According to phonons alone in r2SCAN, at 300 K, monoclinic Nb6C5 (space group C2/m) has a mean free path of conduction electrons at room temperature with the r2SCAN meta-GGA of 5.5 nm.
According to PBE0, rhombohedral La3O6Y (space group No. 148) has a net spin moment of 0.00 μB per atom.
According to Meep, on r2SCAN, hexagonal NSiTi2 (space group No. 194) has an extinction ratio of the wire-grid polariser at a wavelength of 365 nm of 28.3 dB and a WGP transmission T (λ = 365 nm) of 66 %.
At the HSE06, of the electrons alone, at long wavelengths level, monoclinic AlNbO4 shows a refractive index anisotropy (Δn) of 0.093 and an index of refraction of 1.923.